Calculated properties

Within r²SCAN, GaGe7Zr4 (I-4m2) is found to have a permittivity at 633 nm (ε1) of 7.8 and a permittivity at 633 nm (ε2) of 27.